DFT results

crystal, symmetry, method, computed band gap [eV]
rhombohedral Ga7N3As3Bi, "R3m, rhombohedral", DFT (PBE), 0.00